Calculated properties

[r2SCAN+rVV10] Cd₂SnAs₄ (001) surface (Pnma), terminated by 2 As, with 2 Cd beneath: surface relaxation Δz of the outer As atoms (relative to the slab center, outward positive) = 0.24 angstrom
[HSE06] Hg2Cd2ZnTe5 (I-4m2), Cd vacancy (remark: further charges may be stable): transition level (2+/0) above E_v = 0.05 eV, transition level (2+/0) below E_c = 0.82 eV, transition level (0/2-) above E_v = 0.29 eV, transition level (0/2-) below E_c = 0.59 eV
[r2SCAN] EuZnSi (P63/mmc), (10-10) surface, ending in half a plane of Eu over ZnSi: vacuum work function = 2.3 eV
[r2SCAN with HSE06 band edges] olivine-type Mg₂GeSe₄, interstitial Ge (remark: further charges may be stable): N_unpaired (q = +4) = 0.00, N_unpaired (q = +2) = 0.00, N_unpaired (q = 0) = 0.00, N_unpaired (q = -1) = 1
[r2SCAN with HSE06 band edges] HgZn2S3 (Fdd2), S on Hg's site, in the growth that favours it most (remark: further charges may be stable): charge-state +2 formation energy (E_F at the VB maximum) = 1.01 eV, charge-state +1 formation energy (E_F at the VB maximum) = 1.18 eV, charge-state 0 formation energy (E_F at the VB maximum) = 1.90 eV, charge-state -1 formation energy (E_F at the VB maximum) = 3.55 eV, charge-state -2 formation energy (E_F at the VB maximum) = 5.12 eV
[r2SCAN+rVV10 with HSE06 band edges] MgBeSn2As4 (I-4), interstitial H, in the growth that favours it most: formation energy with the Fermi level at midgap = 1.65 eV
[r2SCAN] ZrAu₂ (101) surface (I4/mmm), Au-terminated, with Zr beneath: surface energy = 1.8 J/m2
[r2SCAN with HSE06 band edges] Zr3O3N2 (Cm), V on Zr's site, site 2a at 0.67 0 0.19, in the growth that favours it most (remark: further charges may be stable): formation energy with the Fermi level at midgap = 2.39 eV
[r2SCAN with HSE06 band edges] AlSnSbO₆ (P3̄1c), O-site vacancy (remark: further charges may be stable): N_unpaired (q = +2) = 0.00, N_unpaired (q = +1) = 1, N_unpaired (q = 0) = 0.00
[HSE06] rutile MgF₂, Mg-site Y (remark: further charges may be stable): donor level (+/0) above E_v = 8.82 eV, donor level (+/0) below E_c = 0.66 eV
[HSE06] Ca2Co3O8 (P-1), (001) surface, ending in Ca over 4 O, from the bulk band edges: valence band maximum below the vacuum level = 3.8 eV
[r2SCAN] β-V₂N (0001) surface, N-terminated, with 3 V beneath and, on the other side, terminated by 3 V, with 2 N beneath: average surface energy = 3.46 J/m2, directionally averaged mean tensile surface stress f = 0.5 N/m